Calculations on ZrO2 in the tetragonal P42/nmc structure with Lu replacing 6.25% of the cations, charge-balanced by vacancies on 1.56% of the O sites (clamped to the polar phase's (001) plane at 0% biaxial strain, in its own lowest orientation, one quasi-random Zr30Lu2O63 cell) with DFT (PBEsol) (remark: the same calculation in r2SCAN+rVV10 missed its lab check) yield a ⟨ε^S⟩, static relative permittivity of 49.1, an out-of-plane static permittivity at fixed strain, fourfold axis in plane of 63.7, a lowest eigenvalue of the clamped static dielectric tensor of 21.1, a median principal value of the static relative permittivity tensor, constant strain of 58.4 and a largest principal static dielectric constant at fixed strain of 67.8.

With PBEsol ΔSCF on r²SCAN+rVV10 geometries, we obtain for an N atom (in C4H12NSi; bonded to 2 C and Si; accepting an H bond from O) of the adsorbed product of the step O-H* + SiMe2(NMe2)2 → O-SiMe2(NMe2)* + HNMe2 on SiO2(101) (α-cristobalite, single SiOH: 4.9 nm⁻²) (coverage 0.61 per nm²) (remark: its lab check passed, but had no case like this; the product may have lower forms) a BE(N 1s) relative to E_vac of the surface prior to adsorption (single-line experimental calibration) of 404.71 eV.